{"formula": "tetragonal In3P2Bi", "sg": "I-4m2", "xc": "r2SCAN", "average κ_L at room temperature [W m-1 K-1]": 6.414, "κ_L (⊥ c, 300 K) [W m-1 K-1]": 7.526, "κ_l,avg (300 K, no isotope scattering) [W m-1 K-1]": 6.423}
{"formula": "Tl2NaIrF6", "sg": "Fm-3m", "xc": "WC", "electron effective mass [m_e]": 0.51}
{"formula": "tetragonal PbCdGe2P4", "sg": "I-4", "xc": "LDA", "DOS near E_F (about ±0.4 eV) [states/eV per atom]": 0.224}
{"formula": "Hf4SiP", "sg": "I422", "xc": "v2-sregTM", "DOS near E_F (about ±0.2 eV) [states/eV per atom]": 0.329}
{"formula": "Cu2Al2SeS3", "sg": "C2", "xc": "r2SCAN", "electron effective mass [m_e]": 0.25}
{"formula": "rhombohedral TaSiCSn", "sg": "R3m", "xc": "MS2", "remark": "doubtful: it includes the strain energy of another functional's geometry", "formation energy [eV per atom]": 0.78}
{"formula": "monoclinic SnHf2SSe5", "sg": "Cm", "case": "+3% [010] uniaxial strain", "xc": "HSE06+D3(BJ)", "cell volume per atom [A^3/atom]": 24.4}
{"formula": "InGa2Sn", "sg": "Fm-3m", "xc": "r2SCAN", "formation energy [eV per atom]": 0.16}
{"formula": "rhombohedral Li2RbSbBr6", "sg": "R-3", "case": "+0.8% (0001) biaxial strain", "xc": "MS2", "cell volume per atom [A^3/atom]": 34.7}
{"formula": "VTi2S3Se3", "sg": "P3m1", "xc": "rVV10", "remark": "without LO-TO splitting", "highest optical phonon frequency at Γ [cm^-1]": 368}
{"formula": "rhombohedral AgBaCl6", "sg": "R-3m", "xc": "PET-MAD-S 1.6 (machine-learned potential)", "formation energy [eV per atom]": -1.23}
{"formula": "tetragonal Re2NbTa3", "sg": "P4/mmm", "xc": "PBEsol", "incompressibility [GPa]": 260}
{"formula": "LiO8", "sg": "Cm", "case": "at 1.5 GPa", "xc": "PET-OMAD-S (machine-learned potential)", "lowest optical phonon frequency at Γ (imaginary shown as negative) [cm^-1]": -68.81}
{"formula": "Fe3GaSn2", "sg": "P6/mmm", "xc": "LDA", "magnetization M [Bohr magnetons per atom]": 0.00}
{"formula": "tetragonal CuRh", "sg": "P4/nmm", "xc": "r2SCAN", "formation energy [eV per atom]": 0.04}
{"formula": "hexagonal CdBaOPo", "sg": "P6_3mc", "case": "biaxially strained by +2.25% in the (10-10) plane, cell otherwise fixed", "xc": "vdW-DF2", "strain energy per atom [meV atom⁻¹]": 7.569, "avg. in-plane stress (+ = tension) [GPa]": 1.575}